LAK + Landauer transport predicts that Al at the Σ7 (111) twist grain boundary in fcc Cu (substituting for Cu, 2.58 solute atoms per nm²) (remark: the same calculation in r2SCAN missed its lab check on pure metals' clean boundaries; the solute changed the boundary's structure; may not be converged) has an impurity-induced excess boundary resistance (resistance × area) of 0.033 fΩ m², an ASR (area-specific resistance) of 0.138 fΩ m², an electron reflection coefficient R (mean) of 13.3 % and a specific Landauer conductance (per unit area) of 0.9672 ×10¹⁵ S/m².
r2SCAN + Landauer transport predicts that the S-decorated Σ17 [001](530) symmetric tilt GB of bcc-Mo (interstitial, 1.15 solute atoms/nm²) (remark: this method missed its lab check on pure metals' clean boundaries; may not be converged) has an impurity-induced excess boundary resistance (resistance × area) of -0.012 fΩ m², an ASR (area-specific resistance) of 0.848 fΩ m², an electron reflection coefficient R (mean) of 50.4 % and a specific Landauer conductance (per unit area) of 0.5938 ×10¹⁵ S/m².